Calculated properties

formula & theory & photon energy at which absorption reaches 1 per μm [eV] \\
\hline
zincite (ZnO) & r2SCAN with independent particles and HSE06's gap, where absorption reaches 1 per μm & 2.52 \\